Simulation summary

formula, space group, functional, Bader volume averaged over Mg sites [Å3], Bader volume averaged over Sc sites [Å3], Bader volume averaged over Te sites [Å3]
MgSc2Te4, Fd-3m, r2SCAN+rVV10, 7.6, 11.9, 46.9